cubic La3PdCl3 in I4132
functional: r²SCAN+rVV10
net spin moment: 0.0 μ_B/atom

Y2Ru in I4/mcm, (211) surface
functional: RPBE
remark: on (211), C next to Y, H to Ru and Y
E_a(CH4(g) dissociative adsorption, RPBE): 1.015 eV
RPBE energy of the CH4 dissociation transition state relative to the gas-phase molecule and clean surface: 1.01 eV
final-state energy E_FS for CH4 dissociation (adjacent fragments, RPBE): -0.28 eV

orthorhombic Nb2N3 in Pnma
functional: r²SCAN
G: 146 GPa
modulus of elasticity: 381 GPa

CuPN2 in I-42d
functional: r²SCANh
calculated band gap: 3.0 eV

monoclinic NbGa15Bi8P8 in C2
functional: r²SCAN+rVV10
G: 35 GPa
modulus of elasticity: 89 GPa

Y2GaP in Cmcm
functional: HSE
net spin moment: 0.0 μ_B/atom

tetragonal NbV3O10 in P-4m2
functional: r²SCAN+rVV10
heat of formation: -2.5 eV atom⁻¹

monoclinic In5Bi2Te in Cm
functional: r²SCAN+rVV10
D_calc: 8.02 g/cm³
formation energy ΔE_cp relative to the most competing phases: 45 meV/atom
cohesive energy E_c: 2.69 eV atom⁻¹
electronic density of states at the Fermi level N(E_F): 0.43 per eV per atom

rhombohedral Cs4SrH6 in R-3c
functional: HSE
calculated band gap: 4.0 eV

hexagonal Y3Pd5 in P-62m, (11-21) surface plane
functional: r²SCAN
r2SCAN energy change on adsorption of CH4 without dissociation: -0.21 eV

monoclinic La3SmFe4O12 in Pm, neutral O vacancy (V_O), oxygen-rich environment
functional: r²SCAN+U
defect formation energy: 4.8 eV

cubic ordered CdSe0.25S0.75 in P-43m
functional: r²SCAN
calculated band gap: 1.4 eV

monoclinic In2TeS2 in Cc
functional: r²SCAN+rVV10
calculated band gap: 1.5 eV

TaTe3 in Cmcm
functional: r²SCAN+rVV10
volume: 27 Å3/atom

rhombohedral CaTi11B24 in R-3m, (22-43) surface plane
functional: r²SCAN
surface energy γ: 3.0 J m-2

triclinic Ni2HTeO6 in P1
functional: r²SCAN
heat of formation: -1.0 eV atom⁻¹

TiVO3 in R-3, (01-12) surface
functional: r²SCAN
r2SCAN energy change on adsorption of CO2 without dissociation: -0.55 eV

orthorhombic Zr3CP in Cmcm
functional: r²SCAN
heat of formation: -1.2 eV atom⁻¹

hexagonal Mg3Pt in P63cm
functional: r²SCAN
net spin moment: 0.0 μ_B/atom

InAsO3 in Pnma, (001) surface
functional: HSE06, as a correction to r²SCAN+rVV10
ionisation potential at the HSE06 level: 6.40 eV
E_vac − E_CBM (HSE06, most stable face): 2.98 eV

MnV2O5 in Cmcm
functional: r²SCAN+U+rVV10
net spin moment: 0.0 μ_B/atom

monoclinic InSbSe in C2/m
functional: HSE
calculated lowest direct bandgap: 1.62 eV
calculated band gap in the presence of spin-orbit coupling: 1.37 eV

triclinic Ca12V7ReO32 in P1
functional: r²SCAN
remark: the magnetic order is undecided
net spin moment: 0.0 μ_B/atom

ScWSi in P-62m, (10-12) surface
functional: r²SCAN
vacuum work function: 3.6 eV

Sr2(CN2)F2 in P-3m1
functional: the study of doping limits (r²SCAN+rVV10, against HSE06's band edges)
n-type Fermi-level limit below E_C: 0.08 eV
p-type Fermi level limit above E_v: 2.21 eV

tetragonal Ir2NbAl in P4/mmm, (101) surface plane
functional: r²SCAN
vacuum work function: 4.1 eV

tetragonal Pb3SnTe4 in P4/mmm, (110) surface plane
functional: HSE06, as a correction to r²SCAN+rVV10
ionisation potential at the HSE06 level: 4.07 eV
E_vac − E_CBM (HSE06, most stable face): 3.56 eV

Na2W2O7 in Cmc21
functional: HSE
calculated band gap: 3.7 eV

triclinic Sr3Ga2O6 in P1
functional: r²SCAN
D_calc: 4.65 g/cm³
formation energy ΔE_cp relative to the most competing phases: 35 meV/atom
cohesive energy E_c: 5.19 eV atom⁻¹

triclinic Au3Ga(NO2)4(NO3)16 in P-1
functional: HSE06+D3
volume: 13 Å3/atom

rhombohedral In6WO12 in R-3, (0001) surface plane
functional: GGA-PBEsol
surface energy γ: 0.7 J m-2

tetragonal ScRh3As in I4mm
functional: r²SCAN
D_calc: 8.65 g/cm³
formation energy ΔE_cp relative to the most competing phases: 175 meV/atom
cohesive energy E_c: 5.28 eV atom⁻¹
electronic density of states at the Fermi level N(E_F): 0.47 per eV per atom